Calculated properties

* amorphous In-Ga-Zn oxide (In:Ga:Zn = 3:1:1), In atom (bonded to 6 O; 3.58 Å from the defect) at an O vacancy (charge +2; the missing O was bonded to 4 In; nearest metals In at 2.3 Å, In at 2.4 Å, In at 2.5 Å, In at 2.6 Å and In at 3.6 Å): HSE06 on r²SCAN geometries (remark: such values missed their lab check, which had only other elements; a learned potential made the glass; the sign means little, as η is near 1) nuclear quadrupole interaction constant C_Q(¹¹⁵In) -133 MHz
* am-InGaZnO4, In atom (bonded to 6 O; 3.66 Å from the defect) at an O vacancy holding one H (charge -1; as H on metal; the missing O was bonded to 2 Ga and 1 Zn; nearest metals Ga at 1.9 Å, Zn at 2.1 Å, Ga at 2.7 Å, Ga at 3.1 Å and Zn at 3.4 Å): DFT-r2SCAN (remark: such values missed their lab check, which had only other elements; a learned potential made the glass; it may ionize in a larger cell; metals trap two of the electrons, and in HSE06 such forms are almost never as stable as charge +1; the sign means little, as η is near 1) nuclear quadrupole interaction constant C_Q(¹¹⁵In) -166 MHz, asymmetry parameter η of the electric field gradient tensor 0.92
* amorphous In-Ga-Zn oxide (In:Ga:Zn = 1:1:2), In atom (bonded to 6 O; 3.86 Å from the defect) at an O vacancy (charge 0; the missing O was bonded to 2 Ga and 1 Zn; nearest metals Ga at 1.6 Å, Ga at 1.6 Å, Zn at 2.4 Å, Zn at 3.2 Å and Zn at 3.6 Å): HSE06 on r²SCAN geometries (remark: such values missed their lab check, which had only other elements; a learned potential made the glass) nuclear quadrupole interaction constant C_Q(¹¹⁵In) -257 MHz
* amorphous 5:1:6 indium-gallium-zinc oxide, In atom (bonded to 5 O; 3.99 Å from the defect) at interstitial H (charge +1; as a hydroxyl; nearest metals Zn at 2.5 Å, In at 2.5 Å, Ga at 2.6 Å, Zn at 2.7 Å and Zn at 3.0 Å): LAK on r²SCAN geometries (remark: such values missed their lab check, which had only other elements; a learned potential made the glass; includes a lasting rearrangement of the glass) nuclear quadrupole interaction constant C_Q(¹¹⁵In) -221 MHz
* a-InZnO (In:Zn = 1:1), In atom (bonded to 5 O; to 6 O without the defect; 3.31 Å from the defect) at interstitial H (charge +1; as a hydroxyl; nearest metals In at 2.6 Å, Zn at 2.6 Å, In at 2.7 Å, In at 2.9 Å and In at 3.0 Å): DFT-r2SCAN (remark: such values missed their lab check, which had only other elements; a learned potential made the glass; includes a lasting rearrangement of the glass) nuclear quadrupole interaction constant C_Q(¹¹⁵In) -151 MHz, asymmetry parameter η of the electric field gradient tensor 0.28
* a-InZnO (In:Zn = 5:1), In atom (bonded to 5 O at 2.10 to 2.20 Å), defect-free quenched configuration #2: LAK on r²SCAN geometries (remark: such values missed their lab check, which had only other elements; a learned potential made the glass) nuclear quadrupole interaction constant C_Q(¹¹⁵In) 226 MHz
* amorphous In-Ga-Zn oxide (In:Ga:Zn = 4:2:3), In atom (bonded to 6 O; 3.53 Å from the defect) at interstitial H (charge +1; as a hydroxyl; nearest metals Zn at 2.4 Å, In at 2.4 Å, In at 2.7 Å, In at 2.8 Å and In at 3.0 Å): LAK on r²SCAN geometries (remark: such values missed their lab check, which had only other elements; a learned potential made the glass) nuclear quadrupole interaction constant C_Q(¹¹⁵In) -172 MHz
* amorphous 5:1:3 indium-gallium-zinc oxide, In atom (bonded to 6 O; 3.81 Å from the defect) at interstitial H (charge -1; as H on metal; nearest metals In at 2.0 Å, In at 2.0 Å, Zn at 2.4 Å, Zn at 2.8 Å and In at 3.6 Å): LAK on r²SCAN geometries (remark: such values missed their lab check, which had only other elements; a learned potential made the glass; usually not the lowest form at this charge) nuclear quadrupole interaction constant C_Q(¹¹⁵In) -131 MHz
* amorphous In-Ga-Zn oxide (In:Ga:Zn = 1:2:1), In atom (bonded to 5 O; to 6 O without the defect; 3.41 Å from the defect) at an O vacancy (charge +2; the missing O was bonded to 2 In and 1 Ga; nearest metals Ga at 2.0 Å, In at 2.0 Å, In at 2.9 Å, In at 3.4 Å and Ga at 3.5 Å): LAK on r²SCAN geometries (remark: such values missed their lab check, which had only other elements; a learned potential made the glass; includes a lasting rearrangement of the glass) nuclear quadrupole interaction constant C_Q(¹¹⁵In) -271 MHz
* amorphous 4:1:1 indium-gallium-zinc oxide, In atom (bonded to 5 O; to 6 O without the defect; 2.42 Å from the defect) at an O vacancy (charge 0; the missing O was bonded to 3 In and 1 Zn; nearest metals In at 1.7 Å, In at 2.1 Å, Zn at 2.3 Å, In at 2.4 Å and Zn at 3.3 Å): DFT-r2SCAN (remark: such values missed their lab check, which had only other elements; a learned potential made the glass; it may ionize in a larger cell) nuclear quadrupole interaction constant C_Q(¹¹⁵In) -104 MHz, asymmetry parameter η of the electric field gradient tensor 0.72
* a-InGaO (In:Ga = 2:1), In atom (bonded to 5 O; to 6 O without the defect; 2.17 Å from the defect) at an O vacancy (charge 0; the missing O was bonded to 4 In; nearest metals In at 1.9 Å, In at 2.1 Å, In at 2.2 Å, In at 2.6 Å and In at 3.6 Å): HSE06 on r²SCAN geometries (remark: such values missed their lab check, which had only other elements; a learned potential made the glass; it may ionize in a larger cell) nuclear quadrupole interaction constant C_Q(¹¹⁵In) 278 MHz
* am-In2O3, In atom (bonded to 4 O and 1 H; to 4 O without the defect; 2.10 Å from the defect) at an O vacancy holding two H (charge 0; as two H on metals; the missing O was bonded to 4 In; nearest metals In at 2.0 Å, In at 2.1 Å, In at 2.9 Å, In at 3.2 Å and In at 3.6 Å): HSE06 on r²SCAN geometries (remark: such values missed their lab check, which had only other elements; a learned potential made the glass; the structure isn't a minimum in HSE06) nuclear quadrupole interaction constant C_Q(¹¹⁵In) -140 MHz
* amorphous 2:3:1 indium-gallium-zinc oxide, In atom (bonded to 6 O; 2.60 Å from the defect) at interstitial H (charge -1; as a hydroxyl; nearest metals Ga at 2.4 Å, In at 2.6 Å, Ga at 2.6 Å, In at 3.0 Å and Zn at 3.1 Å): LAK on r²SCAN geometries (remark: such values missed their lab check, which had only other elements; a learned potential made the glass; metals trap two of the electrons, and in HSE06 such forms are almost never as stable as charge +1; the sign means little, as η is near 1) nuclear quadrupole interaction constant C_Q(¹¹⁵In) -108 MHz
* amorphous 2:1:1 indium-gallium-zinc oxide, In atom (bonded to 6 O at 2.04 to 2.34 Å), defect-free quenched configuration #4: DFT-r2SCAN (remark: such values missed their lab check, which had only other elements; a learned potential made the glass; the sign means little, as η is near 1) nuclear quadrupole interaction constant C_Q(¹¹⁵In) 156 MHz, asymmetry parameter η of the electric field gradient tensor 0.94
* amorphous 10:1:1 indium-gallium-zinc oxide, In atom (bonded to 5 O; 3.56 Å from the defect) at an O vacancy holding two H (charge 0; as two H on metals; the missing O was bonded to 2 In, 1 Ga and 1 Zn; nearest metals Ga at 2.2 Å, Zn at 2.2 Å, In at 2.2 Å, In at 2.3 Å and In at 3.6 Å): LAK on r²SCAN geometries (remark: such values missed their lab check, which had only other elements; a learned potential made the glass) nuclear quadrupole interaction constant C_Q(¹¹⁵In) -121 MHz
* amorphous In-Zn oxide (In:Zn = 1:2), In atom (bonded to 5 O; 3.71 Å from the defect) at an O vacancy holding one H (charge +1; as H on metal; the missing O was bonded to 2 In and 2 Zn; nearest metals Zn at 2.0 Å, Zn at 2.1 Å, In at 2.1 Å, In at 2.4 Å and Zn at 3.4 Å): HSE06 on r²SCAN geometries (remark: such values missed their lab check, which had only other elements; a learned potential made the glass) nuclear quadrupole interaction constant C_Q(¹¹⁵In) 106 MHz